DFT results

compound & symmetry & system & experiment & method & remark & CBM effective mass [m0] \\
\hline
MoWS4 & Pm & +2.25% biaxial strain parallel to (001), zero out-of-plane strain & - & rev-vdW-DF2 & - & 0.54 \\
silver orthothiophosphate (Ag3PS4) & Pmn21 & - & - & r2SCAN meta-GGA & - & 0.24 \\
NaTlCl3 & Fm-3m & - & - & DFT (PBEsol) & - & 0.23 \\
AlGaN2 & Pm & +2.4% (010) biaxial strain & - & DFT (PBEsol) & - & 0.23 \\
CuKO & I4/mmm & lattice fixed to that of RbCuO & - & mBJ & - & 0.70 \\
Zn3CdSe4 & Amm2 & - & - & r2SCAN meta-GGA & - & 0.11 \\
GeSi2N4 & P21/m & uniaxial strain ε = +0.5% along [001] & - & GFN1-xTB (tight binding) & - & 0.95 \\
Ti3ZrO8 & Cm & +2.4% (100) biaxial strain & - & DFT (PBE) & - & 2.55 \\
GaB3N3As & Cm & 3 GPa & - & rev-vdW-DF2 & doubtful: the gap is so narrow that the bands may be inverted & 0.71 \\
AlGa5N6 & Cm & - & - & DFT (PBE) & - & 0.18 \\
MgCdGa2Al2O8 & Imm2 & - & - & MS2 & - & 0.29 \\
In2GeSiO7 & Cm & - & - & rSCAN & - & 0.32 \\
Zr2SrBaO6 & Fm-3m & - & - & DFT (PBEsol) & - & 0.49 \\
Ge7Si3 & R3m & -0.8% (10-10) biaxial strain & - & GFN1-xTB (tight binding) & doubtful: the gap is so narrow that the bands may be inverted & 0.31 \\
zinc(II) sulfide (ZnS) & P63mc & +2% biaxial strain parallel to (0001), zero out-of-plane strain & unstrained ZnS (phase not stated): electron mass 0.27 m_e & DFT (PBEsol) & - & 0.16 \\
LiInO2 & P41212 & - & - & DFT (PBEsol) & - & 0.33 \\